First-principles data

## Hf2ZrC2N in P4/nmm
PBEsol results
calculated band gap: 0.00 eV

## orthorhombic CaTa2O6
HSE06 results
calculated band gap: 5.15 eV
experimental value: CaTa2O6 (phase not stated): band gap 4.0 eV

## HgCdTe2 in I-42m
HSE06 results
calculated band gap: 1.70 eV

## tetragonal chalcocite (Cu2S)
HSE06 results
calculated band gap: 1.74 eV
experimental value: Cu2S (phase not stated): band gap 1.21 eV

## Li3InN2 in Ia-3
G0W0 with spin-orbit coupling results
calculated band gap: 2.55 eV

## NaSr15Ir8Ta8O48 in P1
r2SCAN results
calculated band gap: 0.45 eV

## BiGaO3 in R-3
HSE06+D3 results
calculated band gap: 4.19 eV

## TlSbO3 in R3m
HSEsol results
calculated band gap: 1.67 eV

## Ag20Bi2RhThF32 in I-42m
HSE06 results
calculated band gap: 1.88 eV

## Ba2SrB6S12 in R-3
r2SCAN results
calculated band gap: 3.19 eV

## Li4CdTe3 in C222_1
r²SCAN+rVV10 results
calculated band gap: 2.37 eV

## AlV(P2O7)2 in P-1
HSE06 results
calculated band gap: 2.63 eV